Computed values

## InSn3 (I4/mmm)
revPBE results
remark: doubtful
mixing enthalpy (reference states: In and Sn, both in space group I4/mmm): -1.268 meV/atom